DFT results

formula  symmetry  system  functional  remark  surface energy σ [J/m^2]
CdInSbSe  R3m  (11-20) surface, 6.7 Å film  PET-OMat-S (machine-learned potential)  -  0.28
cubic SnAuYCa  F-43m  (110) face, t_film = 7.8 Å  HSE06  doubtful: it includes the strain energy of another functional's geometry  0.72
hexagonal Co3Ti2Si  P63/mmc  (10-10) face, t_film = 12.4 Å  HSE06  doubtful: it includes the strain energy of another functional's geometry  2.83
orthorhombic IrNb  Pmma  (100) face, t_film = 6.8 Å  PET-OMAD-S (machine-learned potential)  -  2.44
InGa4As4Sb  Imm2  (100) surface, 8.3 Å film  r2SCAN  -  0.62
monoclinic GaLa3Si  P21/m  (010) face, t_film = 4.9 Å  HSE06  doubtful: it includes the strain energy of another functional's geometry  0.85
orthorhombic ZnCuPd3  Cmcm  (001) face, t_film = 8.1 Å  GAM  doubtful: it includes the strain energy of another functional's geometry  1.23
rhombohedral Zn4AgAu2  R-3m  (10-11) face, t_film = 3.7 Å  r2SCAN  -  0.96
monoclinic Ag3CsSe2  C2/m  (100) face, t_film = 7.6 Å  r2SCAN+rVV10  -  0.55
trigonal Mo3V2Nb4  P-3m1  (11-20) face, t_film = 6.7 Å  HSE06  doubtful: it includes the strain energy of another functional's geometry  2.77
orthorhombic NiCo3  Pmmn  (100) face, t_film = 4.0 Å  mBEEF  doubtful: it includes the strain energy of another functional's geometry  2.07
cubic ZnCoRhTi  F-43m  (110) face, t_film = 8.3 Å  HSE06  doubtful: it includes the strain energy of another functional's geometry  2.46
orthorhombic Ni2CoVSi5  Imm2  (100) face, t_film = 7.6 Å  SevenNet-l3i5 (machine-learned potential)  -  1.60
CoAl5  P-3m1  (10-10) surface, 12.1 Å film  optB88-vdW  doubtful: it includes the strain energy of another functional's geometry  1.18
rhombohedral NiCoMo2Si2  R3m  (11-20) face, t_film = 7.7 Å  r2SCAN+rVV10  -  2.21
tetragonal CeKSe4  P4/nbm  (100) face, t_film = 9.4 Å  r2SCAN  doubtful: it includes the strain energy of another functional's geometry  0.52
orthorhombic La2OSe2  Cmc21  (100) face, t_film = 4.2 Å  r2SCAN  -  0.60
MgV2Se4  C2/m  (010) surface, 5.1 Å film  PET-OMat-S (machine-learned potential)  -  0.44
β-osmium tetraphosphide  -  (001) face, t_film = 11.7 Å  HISS  doubtful: it includes the strain energy of another functional's geometry  1.93
monoclinic RuZr5  C2/m  (100) face, t_film = 5.1 Å  HSE06  doubtful: it includes the strain energy of another functional's geometry  1.62
orthorhombic WV2TiN2  Imm2  (100) face, t_film = 3.9 Å  PET-OMAD-S (machine-learned potential)  -  2.16
trigonal Sn3As2S6  P-3  (10-11) face, t_film = 4.4 Å  HISS  doubtful: it includes the strain energy of another functional's geometry  0.15
monoclinic ordered InP0.4As0.6  C2  (100) face, t_film = 14.2 Å  PBEsol  -  0.82
Hf2Zn  I4/mmm  (100) surface, 6.4 Å film  PBEsol  -  2.11